Computed values

| Compound | Symmetry | Case | Theory | Remark | Result |
|---|---|---|---|---|---|
| ordered PbHf0.5Ti0.5O3 | #25 | biaxial ε_∥ = +1.6%, (001) plane | MS2 | doubtful | harmonic average of the effective mass of holes over crystal directions 0.560 mₑ |
| Pb2ZrSnO6 | Amm2 | on the lattice of Pb2TiSnO6 | PBEsol | - | harmonic average of the effective mass of holes over crystal directions 0.532 mₑ |
| C2SiZr | #156 | biaxial ε_∥ = +1.6%, (0001) plane | PBEsol | - | harmonic average of the effective mass of holes over crystal directions 1.138 mₑ; E(ε) − E(0) 6.683 meV per atom; average in-plane stress (σ_xx + σ_yy)/2 (tensile > 0) 4.956 GPa |
| AlAs2In2P | #8 | at 2 GPa | PBE | - | harmonic average of the effective mass of holes over crystal directions 0.120 mₑ |
| Ge3Hf2N8Zr | #1 | same cell size and shape as Hf2ZrSi3N8 | PBE | doubtful | harmonic average of the effective mass of holes over crystal directions 1.949 mₑ |
| Ga3AlAs3Sb | Cm | -0.8% uniaxial strain along [001] | LDA | doubtful: the gap is so narrow that the bands may be inverted | harmonic average of the effective mass of holes over crystal directions 0.069 mₑ |
| F4PbSr | #129 | same cell size and shape as BaPbF4 | optB88-vdW | doubtful | harmonic average of the effective mass of holes over crystal directions 3.630 mₑ |
| BaO3Sn | #87 | - | LDA+U | - | harmonic average of the effective mass of holes over crystal directions 6.329 mₑ |